{"formula": "Na2MnGeF6", "sg": "R3", "xc": "r2SCAN+U", "valence-band hole effective mass within the ab plane [mₑ]": 1.5, "m*_h,∥c [mₑ]": 1.5}